RPBE gives oxygen vacancy near the GeO2/Ge(001) interface (0.6 Å into the amorphous GeO2 from interface 1, total charge 0, reaction: among the atoms of Ge-Ge + HCl, a step that breaks Ge-Ge and O-H and forms Ge-Cl, Ge-O, Ge-H and Ge-O) (remark: one path at one site in one model; a more direct path may be much lower; may include a change elsewhere in the stack; not checked against measurements) a relative energy of the transition state (zero: separated neutral site and HCl gas molecule) of 1.91 eV.